Within r²SCAN+rVV10, LiGdHg10Se4S8 [P1] is found to have a bulk modulus of 37 GPa. K2Pd3Se4 [Fmmm] was studied in DFT-r2SCAN, where its bulk modulus equals 23 GPa. Within DFT-r2SCAN, Heusler LaAg2In is found to have a bulk modulus of 72 GPa. orthorhombic Sn2IrO6 [Cmmm] was studied in DFT-r2SCAN, where its bulk modulus equals 230 GPa. orthorhombic SnSi9 [Imm2] was studied in DFT-r2SCAN, where its bulk modulus equals 89 GPa. Within DFT-r2SCAN, tetragonal HgBe7Te8 [P-42m] is found to have a bulk modulus of 57 GPa. Within DFT-r2SCAN, cubic Pt2B [Pa-3] is found to have a bulk modulus of 259 GPa. Within DFT-r2SCAN, hexagonal GdCo3B2 [P6/mmm] is found to have a bulk modulus of 205 GPa.